Calculated properties

Bi₄Te₃S₃ (space group R3m), temperature: 600, bands: hse06
functional: Boltzmann transport with scattering in proportion to the density of states (r²SCAN's bands fitted to HSE06's, with spin-orbit coupling)
Seebeck coefficient S at 600 K and zero doping for a scattering rate proportional to the density of states: -81 μV/K

FeSi-type RuSi (space group P213)
functional: Boltzmann transport with scattering in proportion to the density of states (r²SCAN's bands fitted to HSE06's, with spin-orbit coupling)
Seebeck coefficient S at 600 K and zero doping for a scattering rate proportional to the density of states: 367 μV/K
S (n-type, 10²¹ cm⁻³, 600 K, 1/τ ∝ DOS): -241 μV/K
Seebeck coefficient at 600 K and a hole concentration of 10²¹ cm⁻³ with a scattering rate proportional to the density of states: 123 μV/K

LiGe3SbTe5 (space group R3m), temperature: 600
functional: scattering in proportion to the density of states in r²SCAN with spin-orbit coupling
Seebeck coefficient S at 600 K and zero doping for a scattering rate proportional to the density of states: -116 μV/K